First-principles data

With ωB97X-D3(BJ), we obtain for the gas-phase silylation Mo(CH2CHCH2)Cp(CO)2 + SiH4 → Mo(SiH3)Cp(CO)2 + CH3CHCH2 a new Mo–Si bond length in the first product of 2.31 Å, a Mayer bond order (MBO) of the newly formed Mo–Si bond in the first product of 1.09, a net atomic charge of Mo in the first product by Hirshfeld partitioning of 0.25 e, a H-C distance (new bond, second product) of 1.10 Å and a Mayer bond index for the H-C bond formed in the second product of 0.96. Calculations on sigma-Ta2Al (space group P42/mnm) with RPBE//rev-vdW-DF2 yield a ΔH_f(298 K), harmonic approximation of -0.250 eV per atom. Calculations on iPrOH adsorbed on fluorinated β-Ga2O3(010), with 2.9 terminal F and 8.7 bridging F per nm² (0.73 intact molecules per nm²) with r²SCAN+rVV10 (remark: the surface is metastable, as it has a lower form; a bond of the surface opens) yield a distortion energy of the surface on adsorption of 1.24 eV, an E_def(adsorbate) of 0.20 eV, an interaction energy between the distorted adsorbate and distorted surface of -3.47 eV and a dispersion component of the adsorption energy from the nonlocal correlation functional of -0.31 eV. With r²SCAN+rVV10, we obtain for the etch step (*Ge)2SiH2 + H(g) → (*Ge)SiH3 + *Ge• (H• breaking the Si-Ge back bond, from the Si side; once the site has reacted with 1 H2) on Si0.5Ge0.5(100)-(2×1) slab with every dimer atom bonded to a single H (one Si at the site coordinated before the step to H at 1.49 and 1.49 Å and Ge at 2.38 and 2.38 Å, 1.22 nm² simulation cell) (remark: one random arrangement of the alloy) a ΔZPE of reaction (separated reactants → product) of 0.19 eV.